formula; symmetry; case; method; root-mean-square displacement of Li along one axis at 298 K by r2SCAN [Å]
lithium magnesium silicide Li₂Mg₃Si₂; No. 160; element: Li; r2SCAN, harmonic; 0.150